First-principles data

* amorphous SiO2 with 4.1 OH per nm², carrying the product of O-H* + Mo(cht)(CO)3 → O-Mo(CO)3(cht·H)*, reaction Mo(CO)3(cht·H)* + H2 → MoH(CO)3* + cht·H2, 1.45 nm² cell, gas at 10 Pa: transition-state theory on HSE06-D3(BJ)//r²SCAN+rVV10 (remark: not checked against measurements; one patch of a glass that a learned potential made; the slab has a lower form) Arrhenius activation energy Ea with the adsorbed state as initial state, T = 250 °C 1.10 eV, lg(k/s⁻¹) for the reaction starting from the adsorbed state, 250 °C -0.1, lg(k_rev/s⁻¹), T = 250 °C 4.4, kB T² d ln k_des/dT for the gaseous product at 250 °C 1.04 eV, log10 of the first-order rate constant for desorption of the gaseous product in s⁻¹ at 250 °C 8.6, log10 of the reaction probability at 250 °C -12.8
* abstraction reaction BBr₃ + SiCl₃ → BBr₂ + SiBrCl₃ in the gas phase: transition-state theory with Eckart tunneling on r²SCAN-D4//ωB97X-D3(BJ) log10 k at 100 °C (high-pressure limit, k in cm³ molecule⁻¹ s⁻¹) -20.7, log10 k at 200 °C (high-pressure limit, k in cm³ molecule⁻¹ s⁻¹) -19.6, log10 k at 300 °C (high-pressure limit, k in cm³ molecule⁻¹ s⁻¹) -18.8, log10 k at 400 °C (high-pressure limit, k in cm³ molecule⁻¹ s⁻¹) -18.2
* wurtzite Al0.75Sc0.25N with Y on 2.08% of the cation sites, stress-free, one quasi-random Al35Sc12YN48 cell: LDA (remark: the same calculation in r2SCAN+rVV10 missed its lab check) electromechanical coupling coefficient k_t² 19.2 %
* Ti-site-substituted SrTiO₃ in the perovskite structure (1 Hf per 4 f.u.), (001) film at +1% biaxial strain, space group P1, pseudocubic axes a ≤ b: PBEsol (remark: not checked against measurements; for one orientation of the dopants; omits the quantum motion that keeps real SrTiO3 non-polar; includes local shifts around the defects) average Ti polar off-centering along a 0.089 Å, polar displacement parallel to b averaged over titanium sites 0.088 Å, c component of the average Ti polar displacement 0.071 Å
* the reaction MeCpH* → (MeCp)* + H* on Ru(0001), MeCpH: 1-methylcyclopentadiene: optB88-vdW//rev-vdW-DF2 (remark: the same calculation in rev-vdW-DF2 missed its lab check) ETS − EIS, with the adsorbed reactant as initial state 0.32 eV, Ea,app (from the gas-phase reactant) -1.94 eV
* scission of surface-bound MoO(CH₃)Cl into surface-bound MoOCl and CH₃ on Mo(110): optB88-vdW//rev-vdW-DF2 (remark: the same calculation in rev-vdW-DF2 missed its lab check; an earlier saddle may be higher) ETS − EIS, with the adsorbed reactant as initial state 0.04 eV
* 0°-aligned WSe₂ bilayer undergoing interlayer slip from AbA-BcB to AbA-CaC stacking, at +2% biaxial strain, sites lettered from the bottom, anions in capitals: rev-vdW-DF2 (remark: the same calculation in r2SCAN+rVV10 missed its lab check; sensitive to the choice of valence shells) shear domain wall thickness in the FK model 3.75 nm
* rhombohedral GaInZnO₄ (R3m), Sc substitutional on In (Sc_{In}), ordered model, neutral, 1e20 defects/cm³, averaged over directions: PBEsol (partly with r²SCAN force constants) + T-matrix and Boltzmann transport (remark: the same calculation in r2SCAN missed its lab check; the real, disordered material conducts heat much less well) κph at T = 200 K 37.4 W/(m·K), κph at T = 400 K 15.5 W/(m·K), κph at T = 600 K 9.74 W/(m·K)
* polar Pca2₁ HfO₂ containing Nd on 6.25% of cation sites together with compensating O-site vacancies on 1.56% of O sites, stress-free, one quasi-random Hf30Nd2O63 cell, single domain, axis 1 the long one and 3 along the polarization as counted from fluorite: r²SCAN+rVV10 (remark: not checked against measurements) second-order elastic constant C11 375 GPa, second-order elastic constant C22 384 GPa, second-order elastic constant C33 380 GPa, second-order elastic constant C23 127 GPa, second-order elastic constant C13 114 GPa, second-order elastic constant C12 146 GPa
* the gas-phase dissociative ionization e⁻ + GaMe2(CH2tBu) → GaMe2 + CH2tBu⁺ (rearranged) + 2 e⁻: PBE0-D3(BJ)//ωB97X-D3(BJ) (remark: not checked against measurements) Eth (thermochemical, 0 K) 9.41 eV
* conversion of the ring species cyclo[CCCH₂CCHCHCHCH]* to cyclo[CCCH₂CCCHCHCH]* with release of H* onto Al/Ir-terminated IrAl(110): harmonic transition-state theory on r²SCAN+rVV10//rev-vdW-DF2 (remark: the same calculation in rev-vdW-DF2 missed its lab check on barriers) base-10 logarithm of the forward reaction rate constant in s⁻¹ at 200 °C 5.4, base-10 logarithm of the forward reaction rate constant in s⁻¹ at 300 °C 6.8, base-10 logarithm of the forward reaction rate constant in s⁻¹ at 400 °C 7.9, log10 of the site-normalized backward rate constant in s⁻¹ at unit coverages, 300 °C -1.0
* orthorhombic TiSi₂ (Cmcm), Ti vacancy (V_{Ti}): r²SCAN + transition-state theory with r²SCAN vibrations (remark: this method missed its lab check on diffusion in compounds; a lower path may exist) lg D of the migrating defect in the [010] direction (b axis), D in cm² s⁻¹, 300 °C -54.9
* solid Cu(hfac)2, molecular crystal, space group P-1, 1 formula unit per primitive cell: rev-vdW-DF2 (remark: this method missed its lab check on differences between like compounds) ZPE correction to the sublimation energy -3.3 kJ mol⁻¹
* orthorhombic NiSi (Pnma), free-standing wire, 1.65 nm across and running along [010],, 60 atoms per repeat, as Ni30Si30: RPBE on rescaled r²SCAN geometries (remark: this method missed its lab check on elements' work functions; partly reconstructed from the ideal cut) work function Φ 4.47 eV
* the gas-phase dissociative ionization e⁻ + GaH2(OiPr) → GaH2⁺ + OiPr + 2 e⁻: r²SCAN-D4//ωB97X-D3(BJ) (remark: not checked against measurements) Eth (thermochemical, 0 K) 11.05 eV
* As-for-Se substitution in a freestanding 1T-phase ZrSe₂ monolayer: dielectric-dependent range-separated hybrid r²SCAN (remark: depends on the cell's size; one charge is never the lowest in HSE06 (negative U); such values missed their lab check) trap level Et − Ev (+1/0) 0.54 eV, trap depth Ec − Et (+1/0) 1.29 eV, defect level ε(+1/0) with respect to the vacuum level -5.96 eV
* amorphous indium gallium zinc oxide with an atomic ratio of In:Ga:Zn = 1:2:1, O atom (neighbours Ga at 1.90 Å (which has 4 O), Zn at 1.99 Å (4 O), In at 2.13 Å (6 O), In at 2.20 Å (6 O)), defect-free, quenched sample 4, 1 eV broadening, energy scale calibrated to ZnO's measured peak: LAK with a full core hole on r²SCAN geometries (remark: such values missed their lab check; a learned potential made the glass) O K-edge onset energy (σ = 0.25 Mb) 532.75 eV, absorption-weighted mean photon energy ⟨E⟩ at the O K edge from 528 to 548 eV 538.58 eV, O K-edge XAS peak position (1st of 2 peaks) 534.7 eV, photon energy of O K-edge absorption peak 2 of 2 538.1 eV
* H-terminated Si₀.₅Ge₀.₅(100)-(2×1) (one H per dimer atom), reaction SiH4 → SiH3* + H* (opening one of the surface's Si-Ge bonds), 1.22 nm² cell, gas at 10 Pa: transition-state theory on r²SCAN+rVV10 (remark: this method missed its lab check on sticking probabilities; one random arrangement of the alloy; with estimated vibrations) log10 of the net rate per site in s⁻¹ at 150 °C, ignoring competing reactions -20.4, log10 of the net rate per site in s⁻¹ at 250 °C, ignoring competing reactions -16.0, log10 of the net rate per site in s⁻¹ at 350 °C, ignoring competing reactions -12.9, log10 of the net rate per site in s⁻¹ at 450 °C, ignoring competing reactions -10.7
* borophosphosilicate glass (BPSG) with 3 B and 2 P atoms per 14 Si atoms (Si₂₈B₆P₄O₇₅ cell), one HCl molecule, at one cell's lowest site, centred 3.12 Å from the nearest atom of the undisturbed glass, closest contact H to O 1.72 Å: PBE0-D3(BJ) on r²SCAN+rVV10 geometries (remark: not checked against measurements; the glass is a bond-switching model; for the intact gas, which may also react with the glass) insertion energy (from the gas phase, negative when bound) -0.55 eV
* gas-phase ion-pair formation e⁻ + ZnEt(NH2) → ZnEt⁺ + NH2⁻ + e⁻: PBE0-D3(BJ)//ωB97X-D3(BJ) (remark: not checked against measurements) Eth (thermochemical, 0 K) 9.87 eV
* amorphous ternary oxide containing indium and gallium in a mole ratio of 3 to 1, O atom (bonded to 2 In and 1 Ga; 3.38 Å from the defect) at interstitial H (charge -1; as a hydroxyl; nearest metals In at 2.6 Å, In at 2.6 Å, In at 2.7 Å, Ga at 2.8 Å and Ga at 2.9 Å): r2SCAN (remark: such values missed their lab check; a learned potential made the glass; it may ionize in a larger cell; metals trap two of the electrons, and in HSE06 such forms are almost never as stable as charge +1) C_Q (e²qQ/h) of ¹⁷O 6.15 MHz, quadrupolar asymmetry 0.33
* near-surface N out-diffusion in Rh(110), 1.6 N atoms/nm², from its most stable site 2.15 to 4.3 Å deep to that up to 2.15 Å deep: RPBE + harmonic transition-state theory on rescaled rev-vdW-DF2 geometries and vibrations (remark: run without spin, though it may be magnetic) log₁₀[k(200 °C)/s⁻¹] 1.3, log₁₀[k(300 °C)/s⁻¹] 3.3, log₁₀[k(400 °C)/s⁻¹] 4.7
* ZnF₂ adsorbed on the Ir (111) facet: detailed balance with unit sticking on r²SCAN+rVV10//rev-vdW-DF2 (remark: the same calculation in rev-vdW-DF2 missed its lab check on binding energies) log10 of the thermal desorption rate constant k_des in s⁻¹ at 200 °C -3.3, log10 of the thermal desorption rate constant k_des in s⁻¹ at 300 °C -0.2, log10 of the thermal desorption rate constant k_des in s⁻¹ at 400 °C 1.9
* the reaction CHCHCH* → C2H2* + CH* on Si-terminated tetragonal MoSi2(112): rev-vdW-DF2 (remark: not checked against measurements; the surface itself rearranges) ΔE of reaction with adsorbates at infinite separation -0.21 eV
* hexagonal WAl₅ (P6₃22), Al vacancy (V_{Al}): PBEsol + transition-state theory with r²SCAN vibrations (remark: the same calculation in r2SCAN missed its lab check on diffusion in compounds) base-10 logarithm of the c-axis defect diffusivity in cm²/s at 300 °C -8.6
* HF + Ga(OH)₂(NHGa(OH)₂(H₂O))(H₂O) = Ga(OH)₂(NH₂)(H₂O) + GaF(OH)₂(H₂O) (aqueous, left to right), undissociated molecules at 1 mol/L in pure water, no explicit solvent: ωB97M-V/SMD//B3LYP-D4 (remark: checked against only a few measurements; the continuum hydrates HF too weakly) G(products) − G(reactants) at 25 °C -54.0 kJ mol⁻¹, electronic reaction energy -31.6 kJ mol⁻¹
* LaF3(0001), reaction La* + 3 F* + CH3CN(g) → La vacancy + LaF3(CH3CN)(g) at a top La atom (originally bonded to 9 F), 1.33 nm² cell: RPBE//r²SCAN+rVV10 (remark: not checked against measurements) overall ΔE per removed atom 2.31 eV
* amorphous-phase Si₂N₂O, reaction Si-O + HF → Si-F + H-O of one molecule with one Si-O bond, at one 1.61 Å bond picked as typical, with the attacked Si bonded to 3 O and 1 N, and the leaving O to 2 Si at an angle of 122° to the bond: rev-vdW-DF2 on r²SCAN+rVV10 geometries (remark: not checked against measurements; a learned potential made the glass) pre-reactive complex energy relative to the separated reactants (free molecule and empty glass) -0.29 eV
* the gas-phase dissociation InH3(NMe3)⁺ (in loosely held pieces) → InH2(NMe3) + H⁺: ωB97M-V//ωB97X-D3(BJ) (remark: not checked against measurements) E_diss at 0 K 8.09 eV
* Ru adatom on the Ru/Si-terminated (211) surface of CsCl-type RuSi, ideal cut: r2SCAN (remark: this method missed its lab check on pure metals' adatoms; its lowest form is Ru on Si's site plus Si adatom; a lower path may exist; may include the magnetism of the slab's underside; uses lower magnetic states in which it wasn't relaxed; this ideal face wouldn't be stable in equilibrium) migration barrier across [011̄] 1.77 eV, ΔEf + ΔEm for diffusive transport perpendicular to [011̄], stoichiometric crystal at 300 °C 3.84 eV, energy barrier for migration transverse to [011̄] from the lowest metastable minimum on the path 1.58 eV
* free pair of neutral nickel and gallium atoms, lowest electronic state found, relative to the separate atoms: scalar-relativistic r²SCAN (remark: not checked against measurements) interatomic potential at 2 Å -1.826 eV
* amorphous Si₃N₄ with surface densities of 4.3 NH₂ and 4.3 NH per nm², reaction N-H* + Ru(EtCp)(dmpd) → N-Ru(dmpd)* + EtCpH (Ru(EtCp)(dmpd) = (2,4-dimethylpentadienyl)(ethylcyclopentadienyl)ruthenium), 1.16 nm² cell, gas at 10 Pa: transition-state theory on rev-vdW-DF2//r²SCAN+rVV10 (remark: this method missed its lab check on sticking probabilities; crowded by its periodic images; its edge-sharing tetrahedra may be unusually reactive; one patch of a glass that a learned potential made; the slab has a lower form; with estimated vibrations) lg(k/s⁻¹) for the reaction starting from the adsorbed state, 250 °C -6.5